DFT results

With r2SCAN, we obtain for orthorhombic Ni2EuP4 in Fddd a volume of 16.3 Å³/atom. With r2SCAN, we obtain for ZrTa2Ga4 in I4/mmm a unscreened plasma energy of free electrons of 2.59 eV, a least unscreened plasma energy over polarisations of 2.49 eV, a lowest plasmon of 16.95 eV, a sunlight absorbed by an opaque piece of 45 %, a daylight through a 10 nm film of 25 % and a width of hyperbolic range of 0.00 eV. Calculations on SrLaAgSi3 in Fmmm with r2SCAN yield a reflectance (450 nm) of 43 %, a reflectance (550 nm) of 45 %, a reflectance (633 nm) of 38 % and a reflectance (650 nm) of 37 %. With r2SCAN, we obtain for Mg5In8Sn in I-4 a mean Bader basin volume (Mg) of 8.8 Å³, a mean Bader basin volume (In) of 35.2 Å³ and a mean Bader basin volume (Sn) of 29.4 Å³. Calculations on orthorhombic HfNiCsS3 in Cmcm with r2SCAN yield a mean Bader basin volume (Cs) of 34.5 Å³, a mean Bader basin volume (Ni) of 12.4 Å³, a mean Bader basin volume (Hf) of 12.3 Å³ and a mean Bader basin volume (S) of 27.2 Å³. Calculations on triclinic Au5Pd4Hf in P-1 with r2SCAN yield a mean Bader basin volume (Hf) of 12.3 Å³, a mean Bader basin volume (Pd) of 16.0 Å³ and a mean Bader basin volume (Au) of 18.0 Å³. Calculations on hexagonal Pd12Sr2Si7 in P-6 with r2SCAN yield an interband ε2 (3 eV) of 11 and an interband ε2 (5 eV) of 6.3. Calculations on cubic Rh7Mg4Sb6 in Im-3m with r2SCAN yield a permittivity at 633 nm (ε1) of 3.7 and a permittivity at 633 nm (ε2) of 25. With r2SCAN, we obtain for tetragonal In3AuTi12 in P4/mmm a volume of 18.3 Å³/atom. Calculations on Na2CuMgF6 in P21/c with r2SCAN+U yield an energy above hull of 12 meV/atom and a density of 3.65 g/cm³. With r2SCAN, we obtain for orthorhombic Ta6Bi6SrBa2O27 in Immm a mean electron effective mass of 0.48 m_e. With r2SCAN+rVV10 shifted to the HSE06 gap, we obtain for monoclinic Ho2PmTl3Se6 in C2/m (remark: 4f levels left out) a computed onset above band gap of 1.07 eV, an onset of direct absorption at 10 per μm of 3.41 eV, a direct absorption at 589 nm of 0.00 per μm and an efficiency of an ideal solar cell 0.5 μm thick by direct absorption of 4.5 %.